{"compound": "BN (boron nitride)", "space_group": "F-43m", "system": "Be-S pair (Be_B–S_N), charge 0, atom: B with 3 N at 1.54 Å and 1 S at 1.77 Å, 1.8 Å from the defect", "method": "PBEsol ΔSCF on r2SCAN geometries", "remark": "such values missed their lab check, which had only other elements", "binding-energy shift of the B 1s photoemission peak from its position in the defect-free material [eV]": -0.20}